According to DFT (PBEsol), the band of the O-H stretch of OH bonded to Hf (the 2nd highest in wavenumber of 3 such; one mode per cell) at the reacting site before the step Hf-O-H* + Ti(OMe)4 → Hf-O-Ti(OMe)3* + MeOH (earlier: HfCl4 binds at O-H and loses Cl as HCl, then H2O replaces the grafted group's Cl with OH, releasing HCl (three times)) on hydroxylated α-cristobalite SiO2(101) (single silanols, 4.9 OH/nm²) (1.6 nm² per periodic cell) (remark: such values missed their lab check in r2SCAN+rVV10) has a wave number (harmonic) of 3752 cm^-1.